With HSE06 hybrid DFT, we obtain for Al (I4/mmm) (remark: doubtful) a density of states within about 0.4 eV of the Fermi level of 0.330 states/eV per atom. With HSE06 hybrid DFT, we obtain for the CeRu2P2 (100) surface (I4/mmm, tetragonal) (6.0-Å-thick slab) (remark: doubtful: it includes the strain energy of another functional's geometry) a surface energy of 2.04 J/m2. Calculations on an indium atom occupying a tin lattice site (In_{Sn}) in WSnS2Se2 (P-6m2, hexagonal) (site fraction 1/4) with HSE06+D3(BJ) yield a substitution energy of -0.32 eV. With DFT-LDA, we obtain for the Cs3GaF6 (11-20) surface (R-3, rhombohedral) (13.4-Å-thick slab) an ionization energy of 6.84 eV. Calculations on MgYCu4 (F-43m, cubic) with LAK yield a calculated band gap of 0.00 eV. Calculations on a neutral carbon interstitial defect (C_{i}) in Fe6Co (R-3m, rhombohedral) (calculated in a cell of 28 atoms) with r2SCAN meta-GGA yield a density of states within about 0.4 eV of the Fermi level of 0.450 states/eV per atom, a spin polarisation near the Fermi level of -25.57 %, a net spin moment of the cell of 67.29 μB and a largest spin moment on one atom of 2.764 μB. Calculations on Ta5Mo (P-3m1, trigonal) with PET-OMat-S (machine-learned potential) yield a formation energy of -0.05 eV/atom. With DFT (PBEsol), we obtain for Rb5Cl4I (I4/mmm, tetragonal) (remark: without LO-TO splitting) a highest zone-center phonon frequency of 153 cm-1. With DFT (PBEsol), we obtain for the Y2S3 (010) surface (Pnma, orthorhombic) (5.7-Å-thick slab) an ionization energy of 5.65 eV. With DFT (PBEsol), we obtain for the AlNbO4 (110) surface (C2/c, monoclinic) (8.6-Å-thick slab) an electron affinity of 4.08 eV. Calculations on the Fe3Pt (100) surface (I4/mmm, tetragonal) (7.3-Å-thick slab) with HSE06 hybrid DFT (remark: doubtful: the run may have ended in a false, metastable or unconverged electronic or spin state) yield a density of states within about 0.2 eV of the Fermi level of 0.246 states/eV per atom, a spin polarisation near the Fermi level of -14.18 % and a largest spin moment on one atom of 3.415 μB. Calculations on a slab model of the (010) surface of Ca2PbSnO6 (~12 Å thick, indexed on the ordered crystal's axes) with HSE12 yield a calculated smallest direct gap of 2.653 eV. Calculations on a neutral vacant sulfur site (Va_{S}) in W2SSeTe2 (P3m1, trigonal) (vs. pure elements, 24 atoms/cell) with PET-OMat-S (machine-learned potential) (remark: doubtful: it includes the strain energy of another functional's geometry) yield a formation energy of 3.53 eV. Calculations on CuNiO2 (I4122) with DFT-LDA yield a density of states within about 0.4 eV of the Fermi level of 0.618 states/eV per atom. Calculations on CsRbAs3 (Fmmm) with DFT-LDA yield a formation energy of -0.49 eV/atom. With DFT (PBEsol), we obtain for a slab model of the (100) surface of Ti2Pd2Ag (around 15 Å in thickness, indices relative to the ordered structure's axes, outermost Pd exchanged for Cu) a net magnetic moment of 0.12 μB/atom. With HSE06 hybrid DFT, we obtain for Mn substituting for V (site 1 of 5) in V11Ru (C2/m) (1 in 22) a density of states within about 0.4 eV of the Fermi level of 0.868 states/eV per atom. Calculations on Ti4Ru5Al (P4/mmm, tetragonal) with vdW-DF3-opt1 (remark: doubtful: it includes the strain energy of another functional's geometry) yield a formation energy of -0.78 eV/atom. Calculations on the orthorhombic RuB2 (100) surface (7.1-Å-thick slab) with WC yield a work function of 4.98 eV. With r2SCAN meta-GGA, we obtain for a ruthenium atom occupying a gold lattice site (Ru_{Au}) in A15 Ta3Au (site fraction 1/8) a density of states within about 0.4 eV of the Fermi level of 0.982 states/eV per atom. With r2SCAN meta-GGA, we obtain for Y5Rh2Au (Fmmm, orthorhombic) a density of states within about 0.4 eV of the Fermi level of 0.814 states/eV per atom. With HSE06 hybrid DFT, we obtain for KRuO3 (P21/c, monoclinic) a largest spin moment on one atom of 0.494 μB. With SOGGA, we obtain for the Sc5Sb4S (110) surface (I4/mmm, tetragonal) (11.4-Å-thick slab) a work function of 4.05 eV. Calculations on a sheet of ScGeBiTe4 with r2SCAN meta-GGA yield a lattice constant a of 4.268 Å and a height between the outermost atoms of 10.67 Å. With DFT-LDA, we obtain for an oxygen atom occupying a nitrogen lattice site (O_{N}) in Ga4NAs2Sb (I-42m, tetragonal) (site fraction 1/4) (remark: doubtful: it includes the strain energy of another functional's geometry) a substitution energy of -1.48 eV. Calculations on a cadmium atom occupying a copper lattice site (Cd_{Cu}) in chalcopyrite CuAlTe2 (site fraction 1/8) with HSE06 hybrid DFT yield a calculated widest gap near the Fermi level of 1.941 eV and a calculated gap between filled and empty levels of 0.000 eV. In experiments on undoped CuAlTe2 (chalcopyrite, I-42d), the band gap is 2.06 eV (300 K). Calculations on Sr3SSe2 (Immm, orthorhombic) with HSE06 hybrid DFT yield a calculated widest gap near the Fermi level of 3.214 eV and a calculated gap between filled and empty levels of 3.214 eV. Calculations on the (001) surface of low-temperature orthorhombic NaCN (Pmmn) (14.6 Å film) with DFT (PBEsol) yield an ionization energy of 7.05 eV. Calculations on a silicon atom occupying a selenium lattice site (Si_{Se}) in 1T-SnSe2 (P-3m1, trigonal) (site fraction 1/18) with r²SCAN+rVV10 yield a mean distance from the doped site to its 3 nearest neighbours of 2.527 Å and a change in volume per atom of -2.515 %. With r2SCAN meta-GGA, we obtain for a tellurium atom occupying a sulfur lattice site (Te_{S}) in SnS2 (Fd-3m, cubic) (site fraction 1/32) a lattice constant a of 10.49 Å, a mean distance from the doped site to its 3 nearest neighbours of 2.861 Å and a change in volume per atom of 1.439 %. With r2SCAN meta-GGA, we obtain for the (010) surface of PbS (P21/m) (4.0 Å film) (remark: doubtful) an electron affinity of 2.86 eV. In experiments on PbS (Fm-3m), the electron affinity is 4.6 eV (300 K). With DFT-LDA, we obtain for the (100) surface of Rb2NiCl5 (I4mm) (7.0 Å film) an electron affinity of 5.75 eV.